Simulation summary

BiBr₆CaCs (space group No. 162) was studied in PET-OMAD-S (machine-learned potential), where its enthalpy of formation equals -1.51 eV per atom.

Within DFT (PBEsol), Cd₂HgSeTe₃Zn (space group No. 25) is found to have an enthalpy of formation of -0.35 eV per atom.

CoGe₄Pt₂ (space group No. 12) was studied in DFT (r2SCAN), where its enthalpy of formation equals -0.29 eV per atom.

Within DFT (PBEsol), CoSe₂Zr₆ (space group No. 189) is found to have an enthalpy of formation of -0.80 eV per atom.

Within DFT-LDA, Co₂MoNbSi₄ (space group No. 115) (remark: doubtful: it includes the strain energy of another functional's geometry) is found to have an enthalpy of formation of -0.35 eV per atom.

La2Ir4GaGe3 (space group P-4m2) was studied in SevenNet-0 (machine-learned potential), where its enthalpy of formation equals -0.81 eV per atom.

Within DFT (r2SCAN), AuRh₇ (space group No. 225) is found to have an enthalpy of formation of 0.12 eV per atom.

Within optPBE-vdW, YCrFeCoC (space group Pmmm) (remark: doubtful: it includes the strain energy of another functional's geometry) is found to have an enthalpy of formation of 0.01 eV per atom.

Within SevenNet-0 (machine-learned potential), AsLa₂Ni (space group No. 62) is found to have an enthalpy of formation of -0.91 eV per atom.

Co₅Cr₂Mn (space group No. 65) was studied in r2SCAN+rVV10, where its enthalpy of formation equals 0.30 eV per atom.

Within hybrid DFT (HSE06), NiPdSiSr (space group No. 187) (remark: doubtful: it includes the strain energy of another functional's geometry) is found to have an enthalpy of formation of -0.63 eV per atom.

CrN₄V₂W (space group No. 156) (P3m1 order with 14% unlike pairs) was studied in MS0 (remark: doubtful: it includes the strain energy of another functional's geometry), where its enthalpy of formation equals -0.69 eV per atom.